At the transition-state theory on HSE06-D3(BJ)//r2SCAN+rVV10 level, the reaction Ru(PhEt)(Et-chd·H)* + H2 → RuH(PhEt)* + Et-chd·H2 on methylated amorphous SiO2 (a model of SiOCH), with 2.8 Si-CH3 and 1.4 OH per nm², carrying the product of O-H* + Ru(PhEt)(Et-chd) → O-Ru(PhEt)(Et-chd·H)* (1.45 nm² cell, gas at 10 Pa) (remark: not checked against measurements; a higher saddle may lie on the way; a lower path may exist; an unconfirmed saddle; its electronic state is in doubt; one patch of a glass that a learned potential made; the slab may have a lower form; with estimated vibrations) shows a log10 of the net turnover frequency in s⁻¹ at 150 °C, neglecting competing reactions of -12.8, a log10 of the net turnover frequency in s⁻¹ at 250 °C, neglecting competing reactions of -9.8, a log10 of the net turnover frequency in s⁻¹ at 350 °C, neglecting competing reactions of -7.7 and a log10 of the net turnover frequency in s⁻¹ at 450 °C, neglecting competing reactions of -6.2.

According to transition-state theory on optB88-vdW//r2SCAN+rVV10, the reaction Ta(NtBu)(NMe2)3 → Ta(NtBu)(NMe2)2* + NMe2* (Ta(NtBu)(NMe2)3 = (tert-butylimido)tris(dimethylamido)tantalum) at a full inhibitor layer of butanethiol (bound by BuSH → C4H9* + S* + ½ H2; 2.7 per nm²) on bare tungsten(110) (1.48 nm² supercell, gas pressure 10 Pa) (remark: not checked against measurements; the inhibitors move aside, over an unknown barrier; the product can fall back, so it assumes a further step that takes 1 s; with estimated vibrations) has a log10 of the net turnover frequency in s⁻¹ at 150 °C, neglecting competing reactions of -7.9, a log10 of the net turnover frequency in s⁻¹ at 250 °C, neglecting competing reactions of -10.1 and a log10 of the net turnover frequency in s⁻¹ at 350 °C, neglecting competing reactions of -11.5.